| Crystal | Space group | Functional | Volume [Å3/atom] |
|---|---|---|---|
| InGaV2O8 | P2 | r2SCAN | 10.4 |
| AgCdGaTe3 | No. 8 | PBEsol | 31.4 |
| Al2GeS | No. 122 | r2SCAN | 21.8 |
| CaAu2In2 | No. 139 | PET-OMat-S (machine-learned potential) | 24.4 |
| Ag2Zn8Ga | C2/m | r2SCAN+D3(BJ)-ATM | 14.9 |
| Zn4P2BrCl | No. 82 | SevenNet-0 (machine-learned potential) | 24.1 |
| CdZn2HgTe4 | No. 82 | r2SCAN | 31.5 |
| PdSnS | No. 198 | HSE06 | 19.3 |
| La2Ir2Cu | Immm | PBEsol | 20.7 |
| Zr6IrBi2 | P-62m | PET-OMat-S (machine-learned potential) | 22.9 |
| LuSbO4 | No. 125 | MACE-MPA-0 (machine-learned potential) | 12.2 |
| NiPdAl2 | No. 4 | PBEsol | 13.2 |